Calculated properties

[HSE06@PBE] HfZrGe2O8 (Pmm2), at 8 GPa: calculated smallest direct gap = 2.714 eV
[MEAM (force field)] CSi7 (R3), [11-20] axis strained uniaxially by -1.5%: energy relative to the unstrained cell = -17.86 meV/atom, uniaxial stress, positive in tension = -2.349 GPa
[r2SCAN+rVV10] ruthenium tetraoxide (RuO4) (C2/c), under an applied pressure of 8 GPa: volume = 11.6 Å³ per atom
[revPBE] manganese monoselenide (MnSe) (P63/mmc), under an applied pressure of 8 GPa (remark: not the ground state; doubtful; without LO-TO splitting): top optical phonon = 237 cm⁻¹
[GGA-PBEsol] HfCoNiSi2 (C2): volume = 13.1 Å³ per atom
[PBE+D3(BJ)] W4S7Se (Pm), -0.8% biaxial strain parallel to (001): lattice constant a = 5.442 Å, lattice constant b = 3.144 Å, lattice constant c = 12.27 Å, density = 8.217 g/cm³, mean distance to the nearest neighbour = 2.412 Å, shortest distance from W to its first shell of neighbours = 2.396 Å
[PBE+D3(BJ)] Ga3AlAs4 (Cm): calculated smallest direct gap = 0.754 eV [experimental value: Ga0.75Al0.25As (alloy, F-43m): band gap 1.81 eV (film, 300 K, direct, reflectivity)]
[LDA] CdHg4SeTe4 (R-3m): energy of formation = -0.13 eV per atom
[Stillinger-Weber (force field)] HgZn3S2Te2 (P3m1) (remark: without LO-TO splitting): top optical phonon = 418 cm⁻¹
[PBE+D3(BJ)] HfZrSi2O8 (Amm2): volume = 11.1 Å³ per atom
[r²SCAN] AlB7P8 (Pmm2): calculated band gap = 0.38 eV
[GGA-PBEsol] AgCrSnS4 (P2/m): volume = 20.1 Å³ per atom
[HSE06@PBE] W2Mo2STe7 (Pm), uniaxially strained by +2% along [100], zero transverse strain: calculated band gap = 1.05 eV
[GGA-PBE] α-iron disilicide: density of states within about 0.2 eV of the Fermi level = 0.379 states/eV per atom, mean Fermi velocity = 2.290 10⁵ m/s, shear modulus (Hill average) = 123.9 GPa, Young's modulus (Hill average) = 303.2 GPa, elastic constant C11 = 327.3 GPa, elastic constant C12 = 83.32 GPa [experimental value: FeSi2 (Cmce): Young's modulus 205 GPa]
[PBE+U] InFeF4 (C2/c): volume = 15.8 Å³ per atom
[r2SCAN+rVV10] Sn4SSeTe2 (Pm): density = 6.009 g/cm³, mean distance to the nearest neighbour = 2.822 Å, lattice constant a = 6.289 Å, lattice constant b = 4.309 Å, lattice constant c = 8.691 Å, β of the conventional cell = 99.28 °
[GGA-PBEsol] Mg2SiGeO6 (Cm), +3.38% [010]/[100] shear strain: energy relative to the unstrained cell = 0.751 meV/atom, shear stress = 0.755 GPa
[GGA-PBE] tetragonal lanthanum carbide, under an applied pressure of 2 GPa: resistivity times mean free path, ρλ (in the basal plane) = 14.33 10⁻¹⁶ Ω m², resistivity times mean free path, ρλ (along c) = 9.665 10⁻¹⁶ Ω m²
[GGA-PBEsol] SnSiO4 (P21/c), +2.4% biaxial strain parallel to (001): mean electron mass = 0.27 electron masses
[MACE-MPA-0 (machine-learned potential)] CsBa2PI2 (P-6m2), +1.12% shear strain between [0001] and [11-20] (remark: without LO-TO splitting): top optical phonon = 199 cm⁻¹
[GGA-PBE] Mg4ZrSiO8 (C2/m): mean distance from the Zr site to its 6 nearest neighbours = 2.095 Å
[SevenNet-0+D3(BJ) (machine-learned potential)] HfTi3O8 (P2/c), P2/c ordering, 50% unlike pairs: energy of formation = -3.21 eV per atom
[LDA] HfZr2CN2 (C2), C2 ordering, 56% unlike pairs (remark: doubtful: it includes the strain energy of another functional's geometry): energy of formation = -1.99 eV per atom
[PBE+D4] Al4TeSe2S (P3m1): hole mass (harmonic mean over directions) = 0.309 m_e, shear modulus (Hill average) = 19.46 GPa, Young's modulus (Hill average) = 48.73 GPa, elastic constant C11 = 93.38 GPa, elastic constant C12 = 24.25 GPa